DFT results

With r²SCAN, we obtain for the Ni_Cu–P_Cu defect pair in Cu (Fm-3m) (108-site supercell, 3.61 Å apart, on lattice sites 3.57 Å apart, sharing 4 host neighbours) a shortest P-Cu interatomic distance of 2.52 Å and a distance of the phosphorus atom from its nominal lattice position of 0.01 Å.